Calculated properties

Compound	Space group	System	Functional	Remark	Result	expt.
lanthanum oxybromide	-	(101) surface slab, roughly 14 angstroms thick	DFT (PBEsol)	-	unit-cell parameter a 4.116 Å; length of lattice vector b 8.421 Å; mean nearest-neighbour (NN) spacing 2.603 Å; thickness between the outermost atoms 13.19 Å	-
Ta2MoPt	P4/mmm	-	r²SCAN+SOC	-	calculated energy band gap 0.0 eV	-
Mg3Y3CuZn2	P-62m	(10-10)-oriented surface, 19.2 Å thick	hybrid DFT (HSE06)	-	near-Fermi-level density of states (DOS, window half-width ≈ 0.2 eV) 0.717 states/eV per atom	-
SrLaGa2	P-1	neutral Ga self-interstitial, 32 atoms per supercell, pure elements as reference	DFT (PBEsol)	-	ΔE_f 0.4 eV	-
Cu2HgGeS2Se2	Fmm2	(110) surface, 11.2 Å film	HSE12	-	ionization potential (IP) 5.8 eV	-
Ag5Cu4	R3	Au atom occupying an Ag lattice site (site 1 of 3), dopant: Au, 5%	DFT (PBEsol)	-	near-Fermi-level density of states (DOS, window half-width ≈ 0.4 eV) 0.287 states/eV per atom	-
L12 TiAl3	Pm-3m	Si substituting for Al, 1 in 48	PET-OMAD-S (machine-learned potential)	-	substitution energy 0.1 eV	-
WRu2Zn	P4/mmm	-	MACE-MPA-0 (machine-learned potential)	-	elastic modulus C44 125.1 GPa; Poisson's ratio (Hill) 0.324; longitudinal wave velocity of the polycrystalline aggregate 5.288 km/s; transverse elastic wave velocity in the polycrystal 2.697 km/s; Debye temperature Θ_D from the average sound velocity 369.9 K	-
Co2Pd7Ni5	P3m1	Ag atom occupying a Ni lattice site (site 5 of 5), dopant: Ag, 20%	AM05	-	near-Fermi-level density of states (DOS, window half-width ≈ 0.4 eV) 1.405 states/eV per atom; near-E_F spin polarization -59.45 %; total spin moment per cell 8.445 Bohr magnetons; largest local spin magnetic moment μ_spin 1.970 Bohr magnetons	-
In4GaP2As3	P1	neutral Ga-on-P antisite (next to 2 Ga and 2 In), 30-atom cell, from the pure elements	DFT (LDA)	doubtful: it includes the strain energy of another functional's geometry	ΔE_f 1.6 eV	-
In2MnHfTiS6	C2	-	DFT (PBEsol)	-	calculated energy band gap 0.0 eV	-
Rh2Ni	Pmmn	(0 0 1)-oriented surface, 15.5 Å thick	hybrid DFT (HSE06)	-	magnetization M 0.9 Bohr magnetons per atom	-
FeNiGe4	Cmmm	-	optB88-vdW	-	near-Fermi-level density of states (DOS, window half-width ≈ 0.4 eV) 0.369 states/eV per atom; near-E_F spin polarization 10.57 %; largest local spin magnetic moment μ_spin 0.857 Bohr magnetons	-
K2NiF4-type Ca2SiO4	I4/mmm	Sn substituting for Si, 1 in 9	hybrid DFT (HSE06)	-	substitution energy 4.9 eV	-
Fe5Ir	Cmmm	-	DFT (PBEsol)	-	lowest q = 0 optical phonon frequency ν_opt (minus sign if imaginary) 144.7 cm-1	-
α-gallium(III) oxide	-	Hf atom occupying a Ga lattice site, dopant: Hf, 6.25%	hybrid DFT (HSE06)	-	calculated maximum gap around the Fermi energy 4.241 eV; calculated energy separation between the highest filled and lowest empty states 0.000 eV	undoped Ga2O3 (α, corundum, R-3c): band gap = 5.1 eV